{"formula": "H2(ads) → 2 H(ads) on Mo(110) with 10.7 preadsorbed H atoms per nm²", "case": "1.12 nm² cell", "xc": "harmonic transition-state theory on optB88-vdW//rev-vdW-DF2", "remark": "the same calculation in rev-vdW-DF2 missed its lab check on clean surfaces' barriers; it may split as it lands", "log10 of the rate constant of the forward reaction in s⁻¹ at 200 °C": 13.0, "log10 of the rate constant of the forward reaction in s⁻¹ at 300 °C": 12.9, "log10 of the rate constant of the forward reaction in s⁻¹ at 400 °C": 12.9}